Simulation summary

Task: estimate the r2SCAN meta-GGA result for Mg2ZrIn4 (space group I4/mmm).
Answer: formation energy per atom -0.2 eV per atom

Q: What does r2SCAN meta-GGA give for Y8ThN6 (space group R-3)?
A: The cell volume per atom is 19 Å^3/atom.